Simulation summary

intermetallic YbAg$_2$ [I4/mmm], (101) facet, terminated by Yb over Ag and, on the other side, terminated by Ag over Ag; DFT-r2SCAN; average surface energy of the two slab faces: 1.12 J/m2; mean direction-averaged surface stress (tensile positive): 0.7 N/m
Sc$_2$O$_3$ (scandia), diffusion of interstitial magnesium, bixbyite, 2+ charge state; DFT-r2SCAN (remark: 1 of the search's elastic bands or relaxations gave no result, which could hide a lower path; this method missed its lab check); ΔE$_m$ for three-dimensional migration: 1.61 eV
Ag$_3$InAl$_2$Se$_6$ (silver indium aluminum selenide) [I$\bar{4}$]; r²SCAN+rVV10; theoretical band gap: 1.24 eV
CaGa$_2$S$_4$ (calcium thiogallate) [Fddd], (001) facet, terminated by a half-occupied layer of Ca over S, Ga$_2$S$_2$, S, Ca and S, from the bulk band edges; DFT-r2SCAN; ionisation energy: 4.98 eV
BeZnGe$_2$As$_4$ [I$\bar{4}$2m], aluminum replacing beryllium (Al$_\text{Be}$), in the growth environment that most promotes this defect; r²SCAN with HSE06 band edges; defect formation energy of the +1 charge state for E$_F$ at the valence band edge: -0.06 eV; defect formation energy of the 0 charge state for E$_F$ at the valence band edge: 0.39 eV
intermetallic La$_2$Au$_4$SnBi [P$\bar{3}$m1], (10$\bar{1}$0) facet, terminated by LaAu$_2$ over LaAu$_2$; DFT-r2SCAN; electron work function: 4.07 eV
SrCo$_2$(PO$_4$)$_2$ [P$\bar{1}$], (001) facet, terminated by O over Co, from the bulk band edges; r²SCAN+U; EA: 4.20 eV
Sr3Te2S [I4/mmm], N on Te's site; r²SCAN+rVV10 with HSE06 band edges; ZPL energy for electron capture by the 0 charge state: 1.43 eV; reorganization energy for electron capture by the q = 0 defect: 0.72 eV; mean phonon energy of the q → q − 1 electron-capture transition with q = 0: 16 meV; lower bound on the Huang–Rhys factor S for electron capture in charge state 0: 46.1; classical CC-diagram barrier to nonradiative electron trapping by a defect of charge 0: 0.17 eV; free-to-bound emission peak (radiative electron capture, initial q = 0): 0.70 eV
Sc4CON2 [I4/mmm], (001) surface, ending in Sc2CO over Sc2N2 and, on the other side, ending in Sc2N2 over Sc2CO; DFT-r2SCAN; average surface energy of the two slab faces: 1.33 J/m2; mean direction-averaged surface stress (tensile positive): 2.9 N/m
C$_{12}$H$_{24}$Br$_2$FeN$_{24}$O$_6$ [P$\bar{1}$], (1$\bar{1}$0) facet, terminated by H (out of 3 H) over BrO, 2 H (out of 3 H) and H, from the bulk band edges; DFT-HSE06; EA: 3.95 eV
ordered In$_{0.75}$Al$_{0.25}$P [P$\bar{4}$3m], (100) facet, terminated by a half-occupied layer of In over 2 P; DFT-r2SCAN; energy separation of unfilled surface states below the conduction-band bottom: 0.12 eV; mean in-plane tensile surface stress: 0.2 N/m
zinc blende ZnS, sulfur–zinc divacancy (Vac$_\text{S}$–Vac$_\text{Zn}$); DFT-HSE06; (0/-2) thermodynamic transition level above the valence band edge: 2.33 eV; (0/-2) thermodynamic transition level below the conduction band edge: 1.05 eV